Calculated properties

Within ωB97M-V//ωB97X-D3(BJ), the gas-phase ion-pair formation e⁻ + Ru(allyl)Br(CO)3 → Ru(allyl)Br(CO)2⁻ + CO⁺ + e⁻ (remark: not checked against measurements) is found to have a thermodynamic threshold energy at 0 K of 13.65 eV.